Computed values

Compound, Symmetry, System, Method, Remark, Result, measured
NiRb3O2, "P41212, tetragonal", "neutral rubidium vacancy (4-fold site), 24-atom supercell, referenced to the pure elements", DFT-HSE06, doubtful: it includes the strain energy of another functional's geometry, defect formation energy 0.7 eV, -
FeMnB3, "Cmcm, orthorhombic", "(001) facet, 5.9 Å thick layer", DFT-r2SCAN, -, average nearest-neighbor distance ⟨dNN⟩ 1.885 angstrom; separation of the film's two opposite outermost atomic planes 4.552 angstrom; shortest interatomic contact 1.658 angstrom, -
PtRu2Sc3, "P4/mmm, tetragonal", "(110) facet, 9.1 Å thick layer", DFT-PBEsol, -, γ_surf 2.0 J m-2, -
MnRb2Br4, "I4/mmm, tetragonal", -, AM05, -, largest single-site spin moment (m_max) 4.313 μ_B, -
Na4UO5, I4/m, "(001) surface, 6.9 Å film", HISS+SOC, -, EA 1.0 eV, -
In2S3, Cmc21, -, HSE06+D3, -, calculated minimum direct band gap 2.490 eV, "In2S3 (β, tetragonal, spinel type, I41/amd): smallest direct gap = 2.03 eV"
FeSrO2Cl, "C2/m, monoclinic", "(100) facet, 9.5 Å thick layer", DFT-HSE06, not the ground state, ionization potential 6.5 eV, -
InVTiC, "P-3m1, trigonal", "zinc-on-indium substitution, on 1 of 8 sublattice sites", DFT-r2SCAN, -, lattice parameter a 3.066 angstrom; lattice constant c 13.73 angstrom; average nearest-neighbor distance at the 12-coordinate dopant site 2.995 angstrom; atomic volume change ΔΩ/Ω0 -1.182 %, -